First-principles data

Co(BC$_4$N$_4$)$_2$·2H$_2$O [No. 5] by r2SCAN+rVV10 -> magnetisation 0.10 T
Fe8 Ti1 Y3 [No. 160] by r²SCAN -> magnetisation 0.85 T, spin polarisation at Fermi level -39 %
Cl12 Cu1 Mn5 [No. 12] by r2SCAN+U+rVV10 -> magnetisation 0.69 T
Al2 Mn1 O24 P6 Sb2 [No. 14] by r2SCAN+U -> magnetisation 0.14 T
Mn1 O24 P6 Sn2 Ti3 [No. 146] by r2SCAN+U -> magnetisation 0.12 T
I1 Ir1 O6 Rb1 [No. 149] by r²SCAN -> magnetisation 0.077 T
Co3 Fe5 [No. 123] by r²SCAN -> magnetisation 2.50 T, spin polarisation at Fermi level -24 %
Fe3 Ti1 [No. 225] by r²SCAN -> magnetisation 1.27 T, spin polarisation at Fermi level -50 %
CoNi3Pt [P21/m] by r²SCAN -> magnetisation 0.93 T, spin polarisation at Fermi level -76 %
Li1 O6 P1 Pu1 [No. 2] by r²SCAN -> magnetisation 0.20 T
Ag1 Au2 Y5 [No. 140] by r²SCAN -> magnetisation 0.042 T, spin polarisation at Fermi level 4 %
Ga1 Mn1 Rh1 [No. 194] by r²SCAN -> magnetisation 1.06 T, spin polarisation at Fermi level 3 %
Li1 Ni1 O8 S2 [No. 1] by r2SCAN+U -> magnetisation 0.027 T
Al1 Ni14 Ti1 [No. 123] by r²SCAN -> magnetisation 0.48 T, spin polarisation at Fermi level -76 %
Ni1 Se4 V1 [No. 8] by r2SCAN+rVV10 -> magnetisation 0.13 T, spin polarisation at Fermi level 47 %
Cu3MnCr8Se16 [R3m] by r²SCAN -> magnetisation 0.54 T, spin polarisation at Fermi level 70 %
Cl6 Mn1 Rb1 Ti1 [No. 15] by r2SCAN+U+rVV10 -> magnetisation 0.27 T
CoNi4Ga5 [P4/mmm] by r²SCAN -> magnetisation 0.084 T, spin polarisation at Fermi level 2 %
Cl4 K2 O2 Pu1 [No. 12] by r2SCAN+U -> magnetisation 0.10 T
Cl6 Nb1 V1 [No. 162] by r2SCAN+U+rVV10 -> magnetisation 0.12 T
Ga1 Mn6 N2 Ni1 [No. 225] by r²SCAN -> magnetisation 2.03 T, spin polarisation at Fermi level -28 %
Fe4 Nb1 W1 [No. 216] by r²SCAN -> magnetisation 1.43 T, spin polarisation at Fermi level 1 %
Pt8 Rh2 Sb1 [No. 12] by r²SCAN -> magnetisation 0.23 T, spin polarisation at Fermi level -9 %
Cl6 K1 Pb1 Pu1 [No. 102] by r2SCAN+rVV10 -> magnetisation 0.20 T